DFT results

Compound, Symmetry, System, Functional, Remark, Result
α-quartz SiO2, P3221, "N on O's site next to N on O's site, charge +1, spin 1/2, about C1 symmetry, nucleus: Si with 3 O at 1.58 to 1.61 Å and 1 N at 1.81 Å, 1.81 Å from the atom with the most spin", PBEsol on HSE06 geometries, the isotropic part lacks core polarization, isotropic ²⁹Si hyperfine parameter A_iso 10.4 MHz; anisotropic HF interaction constant b for ²⁹Si (defined by A∥ = a + 2b) -0.67 MHz
interstitial H near the interfaces of HfO2 on an interfacial SiO2 layer on Si(001), -, "1.6 Å into the amorphous SiO2 from interface 1, the upper (001) face of Si against SiO2, bonded to 1 Si at charge +1, bonded to 1 Si at charge -1, Fermi level at the VBM of Si, against H2 molecules", r²SCAN, one site in one model; not checked against measurements, E_f (q = -1) 1.01 eV